Calculated properties

formula & space group & functional & n$_{max}$ − n$_{min}$ & refractive index n \\
\hline
MoTiBi$_2$O$_8$ & #5 & HSE06, of the electrons alone, at long wavelengths & 0.207 & 2.403 \\
PtP$_2$H$_2$ & #61 & r2SCAN, of the electrons alone, at long wavelengths & 0.251 & 3.092 \\
α-TiNBr & #59 & r2SCAN, of the electrons alone, at long wavelengths & 1.018 & 2.791 \\
K$_4$Te$_3$ & #166 & r2SCAN, of the electrons alone, at long wavelengths & 0.711 & 2.059 \\